Calculated properties

[HSE06 on r2SCAN geometries] InGaZnO₄ (amorphous, low density, 4.75 g/cm³), O atom (bonded to 1 In and 2 Ga; 2.53 Å from the defect) at an O vacancy (charge +2; the missing O was bonded to 2 Ga and 1 Zn; nearest metals Ga at 2.5 Å, Ga at 2.9 Å, Zn at 3.0 Å, Ga at 3.6 Å and In at 3.8 Å) (remark: such values missed their lab check; a learned potential made the glass): ¹⁷O QCC (C_Q) = 5.77 MHz